Simulation summary

reaction Ta((CH3)3CN)(N(CH3)2)(NH3)* → Ta((CH3)3CN)(N(CH3)2)* + NH3* on N-terminated ε-TaN(10-11) by rev-vdW-DF2 => Ta-N separation at the saddle point for the dissociating bond 3.49 angstrom, magnitude of the imaginary frequency at the transition state in the rigid-slab approximation 117 cm⁻¹, total net Bader charge of the adsorbed species in the TS geometry -0.30 e, ZPVE correction to the forward barrier height -0.06 eV
elementary step Ta(CH3NCH2)* → Ta* + CH3NCH2* on the Si-terminated TaSi2(10-12) slab by rev-vdW-DF2 => Ta-N separation at the saddle point for the dissociating bond 3.07 angstrom, magnitude of the imaginary frequency at the transition state in the rigid-slab approximation 114 cm⁻¹, total net Bader charge of the adsorbed species in the TS geometry -0.43 e, ZPVE correction to the forward barrier height -0.01 eV